{"formula": "transjordanite (Ni2P)", "xc": "LAK", "density of states N(E) averaged over approximately EF ± 0.4 eV [states/eV per atom]": 0.505}
{"formula": "(001)-oriented B11 AgZr surface", "case": "13.1 Å film", "xc": "DFT (LDA)", "remark": "doubtful: it includes the strain energy of another functional's geometry", "surface energy γ [J/m^2]": 2.6}
{"formula": "hexagonal MoWN2", "sg": "P63/mmc", "case": "substitutional Zr impurity at the W site (Zr_W), 1 in 8", "xc": "DFT-PBEsol", "density of states N(E) averaged over approximately EF ± 0.4 eV [states/eV per atom]": 0.403}
{"formula": "orthorhombic Hf2ZrSr3O9", "sg": "Cmmm", "xc": "RPBE", "volume [Å3/atom]": 15}